Within PBEsol, the band of the symmetric C-H stretch of CH3 bonded to N (the lower in wavenumber of 2 such; one mode per cell) at the reacting site after the step N-H* + Hf(NMe2)4 → N-Hf(NMe2)3* + HNMe2 on β-Si3N4(10-10) with 4.5 NH2/nm² and 4.5 NH/nm² (simulation cell of 1.3 nm²) (remark: such values missed their lab check in r2SCAN+rVV10; the product may have lower forms) is found to have an ω_harm of 2794 cm-1.
Within PBEsol, the band of the rock of CH2 bonded to C and N (mixed with the rock of CH3 bonded to C; the lower in wavenumber of 2 such; 2 modes per cell) at the reacting site after the step O-SiMe3* + SiH2(NEt2)2 → O-SiH2(NEt2)* + SiMe3(NEt2) (earlier: SiMe3(NMe2) binds at O-H and loses NMe2 as HNMe2) on (101)-oriented alpha-cristobalite SiO2 with 4.9 Q3 Si-OH surface sites per nm² (simulation cell of 1.6 nm²) (remark: such values missed their lab check in r2SCAN+rVV10; the product may have lower forms) is found to have an intensity-weighted average harmonic wavenumber of 762 cm-1.
Within r2SCAN, the C_O-Y_Hf complex in ferroelectric orthorhombic hafnium(IV) oxide (charge 0, at a 4-fold site of O, C1 symmetry, local vibrational mode: the only one, mainly a stretch of O-C) (remark: its lab check passed, but had no case like this) is found to have a harmonic vibrational wavenumber of 893 cm-1, a harmonic frequency with ¹³C substituted for ¹²C at the defect C atom of 872 cm-1 and a harmonic wavenumber after ¹⁶O → ¹⁸O isotopic substitution of one oxygen atom 1.46 Å from the defect's carbon of 875 cm-1.
Within rev-vdW-DF2, the band of the C-H stretch of CH3 bonded to Al and Mo (the lower in wavenumber of 2 such; one mode per cell) at the reacting site after the step AlHMe2 → AlMe2* + H* on bare Mo(110) (1.1 nm² cell) (remark: such values missed their lab check in r2SCAN+rVV10; the product may have lower forms) is found to have an ω_harm of 2646 cm-1.
The band of the symmetric stretch of H bonded to B and Ge (one mode per cell) at the reacting site after the step B2H6(g) → BH3* + BH3(g) (at two bonded surface atoms (bare Ge and bare Ge)) on otherwise H-covered Si(110) (1.3 nm² cell) was studied in r²SCAN+rVV10 (remark: the product may have lower forms), where its ω_harm equals 1562 cm-1 and its harmonic frequency of the deuterated isotopologue (D replacing H) equals 1129 cm-1.
The Sc_Ga-N_i complex in gallium mononitride (charge +2, Cs symmetry, local vibrational mode: the 2nd highest of 3, in a phonon gap) was studied in PBEsol at r²SCAN's lattice (remark: its lab check passed, but had no case like this), where its harmonic vibrational wavenumber equals 463 cm-1.
The Sn_Ge-H_i complex in germanium (at the measured lattice, charge -1, C3v symmetry, local vibrational mode: the 2nd highest of 2, a bend or wag of H across its bond to Ge, 2-fold degenerate) was studied in PBEsol (remark: the cell may be too small), where its harmonic vibrational frequency (64-site supercell, single k-point) equals 691 cm-1.